Calculated properties

formula  symmetry  case  theory  remark  result
unsupported 4-cation-layer (011) slab cleaved from ferroelectric o-HfO2 (Pca21)  -  c-axis polarization, per 37 Å² cell: 1 extra OH⁻ on the positive side, 1 extra H⁺ on the negative side  r²SCAN on r²SCAN+rVV10 geometries  not checked against measurements  specific surface energy (mean of both faces, relative to the crystal and free H2O at 0 K) 1.14 J/m2; energy with respect to the bulk monoclinic (P21/c) phase and isolated H2O at 0 K 720.5 meV per cation; parent-crystal ΔE vs. bulk monoclinic (P21/c) 61.7 meV per cation; formation energy per pair of surface charges from the clean film and H2O (negative when energetically favoured) -3.398 eV
freestanding (111)-oriented cubic Fm-3m ZrO2 thin film with a thickness of 5 cation layers  -  in-plane lattice relaxed, with areas as cut, bare, held to its symmetry  one-shot HSE06 on r²SCAN+rVV10 orbitals and geometries  not checked against measurements; keeps its phase only while its symmetry is held  specific surface energy (mean of both faces) 0.82 J/m2; ΔE vs. bulk monoclinic (P21/c) 403.1 meV per cation
free-standing (111) slab of monoclinic (P21/c) Hf0.5Zr0.5O2 with 2 cation layers  -  plane-by-plane Hf/Zr ordering, uncovered surfaces  one-shot HSE06 on r²SCAN+rVV10 orbitals and geometries  not checked against measurements  specific surface energy (mean of both faces) 1.27 J/m2; ΔE vs. bulk monoclinic (P21/c) 971.4 meV per cation
isolated slab of 6 cation layers cleaved from bulk brookite TiO2 parallel to (001)  -  indexed with a = 9.2 Å, b = 5.4 Å, c = 5.1 Å, 2 × (O → 2 F) per 50 Å² surface cell on each side  r²SCAN on r²SCAN+rVV10 geometries  not checked against measurements  specific surface energy (mean of both faces, relative to the crystal and free HF and H2O at 0 K) -0.13 J/m2; reaction energy relative to the bare film per O replaced by 2 F, consuming HF and releasing H2O (negative if favorable) -1.993 eV; magnitude of the vacuum-level step across the film 0.26 eV
free-standing SnO2(001) thin film (rutile, P42/mnm, 16 cation layers)  -  clean surface  LDA on r²SCAN+rVV10 geometries  not checked against measurements  specific surface energy (mean of both faces) 2.24 J/m2; energy above the bulk P42/mnm rutile phase 393.8 meV per cation; magnitude of the vacuum-level step across the film 0.00 eV
IrSi (iridium monosilicide)  Pnma, no. 62  (201) face, outer planes as cut: IrSi/IrSi/Ir/Si at depths of 0.0/1.0/1.2/1.6 Å, axes: 5.6 × 3.3 × 6.3 Å  RPBE//rev-vdW-DF2  not checked against measurements  specific surface energy 2.08 J/m2
Ni2Si  Pnma  (102) surface, outer planes as cut: Ni2/Ni2/Ni/Ni at depths of 0.0/0.3/0.8/1.2 Å, axes: 5.0 × 3.7 × 7.0 Å  RPBE//rev-vdW-DF2  not checked against measurements  specific surface energy (at mid-range chemical potentials) 2.02 J/m2
ScSi (scandium monosilicide)  Cmcm, no. 63  (001) face, axes: 4.0 × 9.9 × 3.7 Å  optB88-vdW//rev-vdW-DF2  not checked against measurements  specific surface energy 1.51 J/m2
HfSi  Pnma  (110) surface, outer planes as cut: Si/Hf/Hf/Si at depths of 0.0/0.4/0.9/1.4 Å, axes: 6.9 × 3.8 × 5.2 Å  rev-vdW-DF2  not checked against measurements  specific surface energy 2.05 J/m2
free-standing (111)-cut slab of CaF₂-type CeO2 (Fm-3m) containing 6 cation planes  -  clean surface  r²SCAN on r²SCAN+rVV10 geometries  not checked against measurements  specific surface energy (mean of both faces) 0.84 J/m2; energy relative to the bulk cubic (fluorite, Fm-3m) phase 223.6 meV per cation; magnitude of the vacuum-level step across the film 0.00 eV
isolated slab of 8 cation layers cleaved from bulk α-Al2O3 (corundum, R-3c) along the (01-12) plane  -  ε∥ = +2% (biaxial), both faces clean, (hkl) in the 4.8 × 4.8 × 13.0 Å setting  LDA on r²SCAN+rVV10 geometries  not checked against measurements  specific surface energy (mean of both faces, relative to the equally strained crystal) 1.99 J/m2; energy relative to the bulk α (corundum, R-3c) phase without strain 423.0 meV per cation; energy of the equally strained crystal that it was cut from relative to the bulk α (corundum, R-3c) phase without strain 30.8 meV per cation; magnitude of the vacuum-level step across the film 0.00 eV
NbAl3  I4/mmm  (211) surface, outer planes as cut: Al/Al/Al/Nb at depths of 0.0/0.4/0.8/1.3 Å, axes: 3.8 × 3.8 × 8.6 Å  optB88-vdW//rev-vdW-DF2  not checked against measurements  specific surface energy (at mid-range chemical potentials) 1.75 J/m2